Calculated properties

r²SCAN-D4//ωB97X-D3(BJ) predicts that the gas-phase dissociation RhBr(CO)3 → Rh(CO)3 + Br (remark: not checked against measurements) has a bond cleavage energy at 0 K of 3.22 eV. ωB97M-V//ωB97X-D3(BJ) gives bond scission in a free Rh(SiH₃)(CO)₄ molecule to form Rh(CO)₄ and SiH₃ (remark: not checked against measurements) a bond cleavage energy at 0 K of 2.75 eV. r²SCAN-D4//ωB97X-D3(BJ) gives the gas-phase dissociation MgCl(NEt2) → Mg(NEt2) + Cl (remark: not checked against measurements) a bond cleavage energy at 0 K of 4.85 eV. r²SCAN-D4//ωB97X-D3(BJ) predicts that the gas-phase dissociation SbCl4 → SbCl3 + Cl (remark: not checked against measurements) has a bond cleavage energy at 0 K of 1.10 eV. r²SCAN-D4//ωB97X-D3(BJ) gives the reaction RuClBr(g) → RuCl(g) + Br(g) (remark: not checked against measurements; includes a large, rough spin-orbit shift) a bond cleavage energy at 0 K of 3.69 eV. ωB97M-V//ωB97X-D3(BJ) predicts that the reaction SnF₄(PH₃)(g) → SnF₃(PH₃)(g) + F(g) (remark: not checked against measurements) has a bond cleavage energy at 0 K of 4.67 eV. ωB97M-V//ωB97X-D3(BJ) gives the gas-phase dissociation GeMe3(SMe) → GeMe3 + SMe (remark: not checked against measurements) a bond cleavage energy at 0 K of 3.37 eV. CCSD(T)//ωB97X-D3(BJ) gives the gas-phase dissociation PdS → Pd + S (remark: not checked against measurements) a bond cleavage energy at 0 K of 2.67 eV. B2GP-PLYP-D3(BJ)//ωB97X-D3(BJ) predicts that the gas-phase dissociation MoO2(Me-amd)2 → MoO2(Me-amd) + Me-amd (Me-amd: N,N'-dimethylacetamidinato) (remark: not checked against measurements) has a bond cleavage energy at 0 K of 3.25 eV. PBE0-D3(BJ)//ωB97X-D3(BJ) predicts that the gas-phase dissociation CrOBr → CrBr + O (remark: not checked against measurements) has a bond cleavage energy at 0 K of 4.57 eV. ωB97M-V//ωB97X-D3(BJ) predicts that the gas-phase dissociation GeMe3F → GeMe2F + CH3 (remark: not checked against measurements) has a bond cleavage energy at 0 K of 3.46 eV. r²SCAN-D4//ωB97X-D3(BJ) predicts that the gas-phase dissociation Hf(NMe2)(OMe) → Hf(NMe2) + OCH3 (remark: not checked against measurements) has a bond cleavage energy at 0 K of 4.85 eV. B2GP-PLYP-D3(BJ)//ωB97X-D3(BJ) gives the gas-phase dissociation AlMe(OH) → AlMe + OH (remark: not checked against measurements) a bond cleavage energy at 0 K of 4.00 eV. r²SCAN-D4//ωB97X-D3(BJ) gives the gas-phase dissociation Cu(OiPr) → Cu + OiPr (remark: not checked against measurements) a bond cleavage energy at 0 K of 2.64 eV. B2GP-PLYP-D3(BJ)//ωB97X-D3(BJ) gives the gas-phase dissociation WF5(OH) → WF5 + OH (remark: not checked against measurements) a bond cleavage energy at 0 K of 4.19 eV. CCSD(T)//ωB97X-D3(BJ) gives the reaction AlH(NH₂)₂(g) → Al(NH₂)₂(g) + H(g) (remark: not checked against measurements) a bond cleavage energy at 0 K of 3.73 eV. B2GP-PLYP-D3(BJ)//ωB97X-D3(BJ) predicts that the reaction SiH(OH)(g) → Si(OH)(g) + H(g) (remark: not checked against measurements) has a bond cleavage energy at 0 K of 3.04 eV. r²SCAN-D4//ωB97X-D3(BJ) gives the gas-phase dissociation SiF3(Me-amd) → SiF2(Me-amd) + F (Me-amd: N,N'-dimethylacetamidinato) (remark: not checked against measurements) a bond cleavage energy at 0 K of 6.74 eV. ωB97M-V//ωB97X-D3(BJ) gives bond scission in a free Nb(SH)₄ molecule to form Nb(SH)₃ and SH (remark: not checked against measurements) a bond cleavage energy at 0 K of 3.40 eV. B2GP-PLYP-D3(BJ)//ωB97X-D3(BJ) predicts that the gas-phase dissociation ZnHEt → ZnH + C2H5 (remark: not checked against measurements) has a bond cleavage energy at 0 K of 2.81 eV. B2GP-PLYP-D3(BJ)//ωB97X-D3(BJ) gives the gas-phase dissociation SnCl2(NMe2) → SnCl2 + NMe2 (remark: not checked against measurements) a bond cleavage energy at 0 K of 1.06 eV. PBE0-D3(BJ)//ωB97X-D3(BJ) predicts that the reaction GeO(OH)₂(g) → Ge(OH)₂(g) + O(g) (remark: not checked against measurements) has a bond cleavage energy at 0 K of 3.39 eV. CCSD(T)//ωB97X-D3(BJ) gives the reaction SbOBr₃(g) → SbBr₃(g) + O(g) (remark: not checked against measurements) a bond cleavage energy at 0 K of 2.53 eV. CCSD(T)//ωB97X-D3(BJ) gives the gas-phase dissociation SiMe2(vinyl) → SiMe(vinyl) + CH3 (remark: not checked against measurements) a bond cleavage energy at 0 K of 2.58 eV. ωB97M-V//ωB97X-D3(BJ) predicts that the reaction MoCl₅(SH)(g) → MoCl₄(SH)(g) + Cl(g) (remark: not checked against measurements) has a bond cleavage energy at 0 K of 0.79 eV. r²SCAN-D4//ωB97X-D3(BJ) predicts that the gas-phase dissociation CoOI → CoO + I (remark: not checked against measurements) has a bond cleavage energy at 0 K of 3.02 eV. ωB97M-V//ωB97X-D3(BJ) gives the reaction BHBr₂(g) → BBr₂(g) + H(g) (remark: not checked against measurements) a bond cleavage energy at 0 K of 4.46 eV. B2GP-PLYP-D3(BJ)//ωB97X-D3(BJ) gives bond scission in a free Ir(SiH₃)(CO)₃ molecule to form Ir(CO)₃ and SiH₃ (remark: not checked against measurements) a bond cleavage energy at 0 K of 3.24 eV. ωB97M-V//ωB97X-D3(BJ) gives the reaction Si₂Br₆(g) → SiBr₃SiBr₂(g) + Br(g) (parent molecule: hexabromodisilane) (remark: not checked against measurements) a bond cleavage energy at 0 K of 3.75 eV. CCSD(T)//ωB97X-D3(BJ) gives the gas-phase dissociation SiMe3F → SiMe2F + CH3 (remark: not checked against measurements) a bond cleavage energy at 0 K of 4.05 eV. B2GP-PLYP-D3(BJ)//ωB97X-D3(BJ) gives the gas-phase dissociation IrCp(py) → Ir(py) + Cp (py: pyridine) (remark: not checked against measurements; spin-contaminated) a bond cleavage energy at 0 K of 5.43 eV. r²SCAN-D4//ωB97X-D3(BJ) predicts that the gas-phase dissociation WO2(OMe)2 → WO(OMe)2 + O (remark: not checked against measurements) has a bond cleavage energy at 0 K of 7.30 eV.